Calculated properties

According to PBEsol ΔSCF on r²SCAN geometries, O on N's site next to O on N's site in h-BN (P63/mmc) (at the measured lattice, charge 0, atom: B with 1 O at 1.36 Å, 1 N at 1.51 Å and 1 B at 1.70 Å, 1.4 Å from the defect) (remark: such values missed their lab check, which had only other elements) has a core-level B 1s binding-energy shift (relative to the perfect crystal) of 0.22 eV.